Calculated properties

Task: estimate the PBEsol result for a Si dopant on an Al site (Si_Al) in cubic Laves phase yttrium dialuminide (1 out of 16).
Answer: substitutional energy -0.2 eV

Task: estimate the PBEsol result for a Zn-on-B substitution (site 1 of 4) in GaB2As3 in #156 (1 in every 16 substituted).
Answer: substitutional energy -0.4 eV

Q: What does rSCAN give for P substituting for C in HfZr3CN3 in P3m1 (1 in 4) (remark: doubtful: it includes the strain energy of another functional's geometry)?
A: The substitutional energy is 1.1 eV.

Task: estimate the AM05 result for Si on a lattice site (Si_Ge) in lonsdaleite germanium (1 out of 36) (remark: doubtful: it includes the strain energy of another functional's geometry).
Answer: substitutional energy 0.1 eV

Task: estimate the PBE+D3 result for Ge substituting for N in wurtzite InN in P63mc (1 in 18) (remark: doubtful: it includes the strain energy of another functional's geometry).
Answer: substitutional energy 2.8 eV

Task: estimate the r2SCAN result for a Se dopant on an As site (Se_As) in Al4P2AsSb in Pm (1 out of 4) (remark: doubtful).
Answer: substitutional energy 0.4 eV

Q: What does PBE+D3 give for a Si dopant on an As site (Si_As) in Ga4P3As in R-3m (1 out of 4)?
A: The substitutional energy is 1.0 eV.

Task: estimate the PBE result for Sb substituting for Mg in MgCd2Se3 in P21 (1 in 4) (remark: doubtful: it includes the strain energy of another functional's geometry).
Answer: substitutional energy 3.6 eV

Task: estimate the PBEsol result for a Sr dopant on a La site (Sr_La) in LaYAl2O6 in Imm2 (1 out of 4).
Answer: substitutional energy 3.7 eV

Q: What does r2SCAN give for a Sb dopant on a Si site (Sb_Si) in Ge2SiC in P-4m2 (1 out of 8)?
A: The substitutional energy is 1.4 eV.

Task: estimate the PET-MAD-S 1.6 (machine-learned potential) result for a P dopant on a Si site (P_Si) in silicon carbide in R-3m (1 out of 14).
Answer: substitutional energy 0.4 eV

Q: What does PET-MAD-S 1.6 (machine-learned potential) give for P substituting for Ge (site 3 of 3) in SnSi5Ge6 in P31m (1 in 18)?
A: The substitutional energy is 0.1 eV.

Task: estimate the PBEsol result for a Ga dopant on a Si site (Ga_Si) in willemite-II silicon nitride (1 out of 12).
Answer: substitutional energy 3.1 eV

Q: What does PET-OMAD-S (machine-learned potential) give for a N dopant on a S site (N_S) in NbSTe in P-6m2 (1 out of 8) (remark: doubtful: it includes the strain energy of another functional's geometry)?
A: The substitutional energy is 1.4 eV.

Q: What does LDA give for a P dopant on an As site (P_As) (site 2 of 2) in Ga5As4Bi in Cm (1 out of 12) (remark: doubtful: it includes the strain energy of another functional's geometry)?
A: The substitutional energy is 0.0 eV.

Q: What does r2SCAN give for a Hf dopant on a Ge site (Hf_Ge) (site 2 of 2) in ZrGe3O8 in Immm (1 out of 6) (remark: doubtful)?
A: The substitutional energy is -5.8 eV.

Task: estimate the r2SCAN result for a Mg dopant on a Sn site (Mg_Sn) (site 2 of 4) in Sn5GeSi10 in P2 (1 out of 10).
Answer: substitutional energy 1.1 eV

Task: estimate the PBEsol result for a Ga dopant on a Bi site (Ga_Bi) (site 2 of 2) in a sheet of ScBi2SbTe6 (1 out of 4).
Answer: substitutional energy 0.4 eV

Task: estimate the PBEsol result for a Hf dopant on a Zr site (Hf_Zr) in B1 zirconium nitride (1 out of 16) (remark: doubtful).
Answer: substitutional energy 0.1 eV

Q: What does LDA give for a Mg dopant on an In site (Mg_In) in InGaAl2Sb4 in P1 (1 out of 4) (remark: doubtful: it includes the strain energy of another functional's geometry)?
A: The substitutional energy is 0.1 eV.

Q: What does MACE-MPA-0 (machine-learned potential) give for a Fe dopant on a Nb site (Fe_Nb) in NbNi3 in Pmmn (1 out of 8)?
A: The substitutional energy is 1.3 eV.

Task: estimate the PET-OMat-S (machine-learned potential) result for a B dopant on a Si site (B_Si) (site 1 of 3) in Ge5Si3 in R3m (1 out of 12).
Answer: substitutional energy 0.9 eV

Q: What does r2SCAN+SOC give for a Sn dopant on an In site (Sn_In) in In2SbAs in P-4m2 (1 out of 16) (remark: doubtful: it includes the strain energy of another functional's geometry)?
A: The substitutional energy is 0.8 eV.

Q: What does PET-OMat-S (machine-learned potential) give for a Si dopant on a Ga site (Si_Ga) in CuAu-ordered Ga2AsSb in P-4m2 (1 out of 16)?
A: The substitutional energy is 0.9 eV.

Q: What does LDA give for a F dopant on an O site (F_O) in perovskite barium stannate (1 out of 24)?
A: The substitutional energy is -0.2 eV.

Q: What does PBE give for N substituting for O in hexagonal LiO in P63/mmc (1 in 16)?
A: The substitutional energy is 3.4 eV.

Task: estimate the r2SCAN+D3(BJ) result for a Cl dopant on a Se site (Cl_Se) in Sb4SeTe5 in P2/m (1 out of 4) (remark: doubtful).
Answer: substitutional energy -0.3 eV

Task: estimate the r2SCAN result for a Ge dopant on an As site (Ge_As) in CuAu-ordered GaAlAs2 (1 out of 16) (remark: doubtful: it includes the strain energy of another functional's geometry).
Answer: substitutional energy 1.8 eV

Q: What does PBEsol give for a Ga dopant on an Al site (Ga_Al) (10-fold site) in PtCuAl4 in R-3m (1 out of 16)?
A: The substitutional energy is 0.2 eV.

Q: What does LDA give for a C dopant on a N site (C_N) (next to 2 Al and 2 Ga) in GaAl2N3 in Cmc21 (1 out of 18) (remark: doubtful: it includes the strain energy of another functional's geometry)?
A: The substitutional energy is 5.1 eV.

Q: What does PET-OMat-S (machine-learned potential) give for Cu substituting for Si in NaAlSi in Cmme (under -1% of biaxial strain in the (110) plane, 1 in 8)?
A: The substitutional energy is 0.7 eV.

Task: estimate the PBE result for an As dopant on a Si site (As_Si) (3-fold site) in SiSn in Ama2 (1 out of 16) (remark: doubtful: it includes the strain energy of another functional's geometry).
Answer: substitutional energy -0.5 eV